First-principles data

Formula & Symmetry & Method & Formation energy from the elements [eV per atom] \\
\hline
Cu2 O7 Sr4 & No. 14 & r2SCAN+rVV10 & -2.3 \\
Hg1 Pd12 Th3 & No. 123 & r²SCAN & -0.8 \\
Be1 Cu2 Ge1 S4 & No. 82 & r2SCANh & -0.7 \\
C2 Ca1 F6 O6 S2 & No. 148 & r2SCAN+rVV10 & -1.9 \\
LaAl & Cmcm & r²SCAN & -0.5 \\
Ca2 Cl5 Cs3 I2 & No. 139 & r²SCAN & -2.4 \\
S6 Sn5 & No. 12 & HSE06+D3 & -0.4 \\
Cu7 Pt4 & No. 2 & r²SCAN & -0.1 \\
Au1 In2 Na1 & No. 63 & r²SCAN & -0.4 \\
Ge1 Ti3 & No. 82 & r2SCAN+rVV10 & -0.5 \\
Gd1 Ru4 Sb2 Sn4 & No. 121 & r²SCAN & -0.4 \\
C3 N6 Y2 & No. 167 & r2SCAN+rVV10 & -0.9 \\